First-principles data

Calculations on D03 Fe3Ga (Fm-3m) with PBE+D3 yield a magnetic moment of 1.49 μB per atom. Calculations on europium monoxide (EuO) (Fm-3m, no. 225) with r²SCAN+D4 yield a magnetic moment of 3.49 μB per atom. Experiment gives it a saturation moment per atom of 3.4 μB (NaCl type, 0 K).